Calculated properties

formula; space group; system; experimental value; functional; remark; result
In4TeSeS2; -; free-standing 2D crystal; -; r2SCAN; -; hole mass (harmonic mean over directions) 0.290 m_e
magnesium zinc oxide (MgZn2O3); P3m1, no. 156; -; -; PBEsol; -; hole mass (harmonic mean over directions) 0.704 m_e
CdZnS2; P3m1; -; -; LDA; -; hole mass (harmonic mean over directions) 0.394 m_e
TiCa2GeN4; I-4, no. 82; -; -; LDA; -; hole mass (harmonic mean over directions) 2.017 m_e
baddeleyite-type TiO2; P2_1/c, no. 14; (010) in-plane biaxial strain of -1%; unstrained TiO2 (anatase, I41/amd): hole mass 0.8 m_e; PBEsol; doubtful; hole mass (harmonic mean over directions) 1.291 m_e
GeSi2; C2/c, no. 15; (001) in-plane biaxial strain of -3.6%; -; PBE; doubtful: the gap is so narrow that the bands may be inverted; hole mass (harmonic mean over directions) 0.221 m_e
barium monoferrite (Fe2BaS4); -; (001) in-plane biaxial strain of +2.4%; -; r2SCAN; -; "hole mass (harmonic mean over directions) 2.214 m_e; largest spin moment on one atom 3.263 μB; energy relative to the unstrained cell 5.597 meV/atom; mean in-plane stress, positive in tension 1.647 GPa"
Ga2AlN3; P63mc; -; -; RPBE+D3; -; hole mass (harmonic mean over directions) 0.571 m_e
Tl2SnSe3; P-1; -; -; PBEsol; -; hole mass (harmonic mean over directions) 0.333 m_e
Al4TeSeS2; P3m1, no. 156; -; -; optB88-vdW; -; hole mass (harmonic mean over directions) 0.321 m_e
Ba2SrTi3O9; P4mm; -; -; PBE; doubtful; hole mass (harmonic mean over directions) 1.276 m_e
sodium lithium niobium oxide (NaLiNb2O6); R3, no. 146; (0001) in-plane biaxial strain of +2%; -; PBE; -; hole mass (harmonic mean over directions) 3.089 m_e
indium iodide (InI); -; free-standing 2D crystal; -; PBE; -; hole mass (harmonic mean over directions) 0.279 m_e
bismuth aluminum oxide (BiAlO3); R3, no. 146; -; -; PBE; -; hole mass (harmonic mean over directions) 1.593 m_e
ordered In0.75Ga0.25P; Amm2, no. 38; (001) in-plane biaxial strain of +0.75%; -; LDA; -; "hole mass (harmonic mean over directions) 0.129 m_e; energy relative to the unstrained cell 0.843 meV/atom; mean in-plane stress, positive in tension 0.759 GPa"
cubic TiBaO3; -; -; -; RPBE; doubtful; hole mass (harmonic mean over directions) 1.193 m_e
SnHfSi2O8; P2, no. 3; (010) in-plane biaxial strain of +2%; -; PBE; doubtful; hole mass (harmonic mean over directions) 3.369 m_e
AuSi2N3; Cmc2_1, no. 36; biaxially strained by +2.4% in the (100) plane, cell otherwise fixed; -; r2SCAN; -; "hole mass (harmonic mean over directions) 0.961 m_e; mean in-plane stress, positive in tension 9.554 GPa"
WMo3Te8; Pmm2; -0.8% biaxial strain in the (010) plane; -; rev-vdW-DF2; doubtful; hole mass (harmonic mean over directions) 0.660 m_e
Si2GeO6; C2; -0.5% uniaxial strain along [010]; -; PBE; doubtful; hole mass (harmonic mean over directions) 3.581 m_e
AlGa2SbAs2; Cm, no. 8; biaxially strained by +2% in the (001) plane, cell otherwise fixed; -; LDA; -; "hole mass (harmonic mean over directions) 0.074 m_e; energy relative to the unstrained cell 9.152 meV/atom; mean in-plane stress, positive in tension 2.920 GPa"
cesium iron gallium sulfide (Cs2FeGaS4); C2, no. 5; -; -; PBE; doubtful; hole mass (harmonic mean over directions) 2.895 m_e
tetragonal WO3; P4/ncc; -; -; PBE; doubtful; hole mass (harmonic mean over directions) 2.337 m_e
Au2BiSbS4; Cc; -; -; PBEsol+D3; -; hole mass (harmonic mean over directions) 0.651 m_e
lithium chromium oxide (Li2CrO4); Cmcm, no. 63; -; -; LDA; -; hole mass (harmonic mean over directions) 1.898 m_e
ordered Sn0.75Ge0.25O; Cm, no. 8; at 2 GPa; -; LDA; -; hole mass (harmonic mean over directions) 0.849 m_e
Sr2AlNbO6; P4/mmm; -2% biaxial strain in the (100) plane; -; rSCAN; doubtful; hole mass (harmonic mean over directions) 1.264 m_e
ordered Sn0.5Si0.5O2; P2, no. 3; -; -; r2SCAN; -; hole mass (harmonic mean over directions) 5.622 m_e
Sc2GaAl3N6; Cm; +1% uniaxial strain along [001]; -; LDA; doubtful; hole mass (harmonic mean over directions) 4.782 m_e
SiPCl; P1; -; -; r2SCAN+D3(BJ); -; hole mass (harmonic mean over directions) 0.411 m_e
HgCdPBr; Pmm2, no. 25; at 8 GPa; -; PBEsol; -; hole mass (harmonic mean over directions) 1.072 m_e
hafnium tin oxide (HfSn3O8); C222, no. 21; (001) in-plane biaxial strain of -2.25%; -; mBJ; doubtful; hole mass (harmonic mean over directions) 2.843 m_e